Computed values

Task: estimate the r2SCAN meta-GGA result for hexagonal hafnium zirconium manganese antimonide (Hf₃Zr₃MnSb₂) in No. 189.
Answer: maximum sphere-projected spin moment 2.82 Bohr magnetons

Q: What does r2SCAN meta-GGA give for orthorhombic intermetallic TiV₂Ga in No. 63?
A: The V–V nearest-neighbor distance is 2.57 Å, the minimum V–Ga interatomic distance is 2.60 Å and the minimum Ti–Ga interatomic distance is 2.64 Å.

Task: estimate the r2SCAN meta-GGA result for AgPd2Te2 in C2/m.
Answer: Vzz at the Ag nucleus 5.69 ×10²¹ V/m², η of the EFG at Ag 0.01, Vzz at the Pd nucleus 2.81 ×10²¹ V/m², η of the EFG at Pd 0.01, Pd quadrupolar coupling constant CQ (absolute value) 44.9 MHz and max. NQR freq. (Pd) 13.5 MHz

Task: estimate the HSE06 hybrid DFT result for triclinic gadolinium osmium oxide (Gd₃Os₂O₁₀) in No. 2.
Answer: calculated bandgap energy 0.19 eV

Q: What does r²SCAN+rVV10 give for monoclinic sodium barium cerium bromide (Na₂BaCeBr₈) in No. 10?
A: The Vzz at the Na nucleus is 0.41 ×10²¹ V/m², the η of the EFG at Na is 0.62, the Na quadrupolar coupling constant CQ (absolute value) is 1.02 MHz, the max. NQR freq. (Na) is 0.542 MHz, the Vzz at the Ba nucleus is -13.0 ×10²¹ V/m² and the η of the EFG at Ba is 0.64.

Task: estimate the r2SCAN meta-GGA result for parkerite-type Bi₂Rh₃Se₂.
Answer: Rh 4d partial density of states at the Fermi level per eV per Rh atom 0.58, Bi 6s partial density of states at the Fermi level per eV per Bi atom 0.018, Bi 6p partial density of states at the Fermi level per eV per Bi atom 0.25 and Se 4p partial density of states at the Fermi level per eV per Se atom 0.25

Task: estimate the r2SCAN meta-GGA result for tetragonal intermetallic Sc₂InGa in No. 123.
Answer: real part of the dielectric function at 633 nm 5.3 and absorptive part ε2 of the complex permittivity for 633 nm light 18

Q: What does r2SCAN meta-GGA give for trigonal intermetallic TiTaNb in No. 156?
A: The B0 is 153 GPa.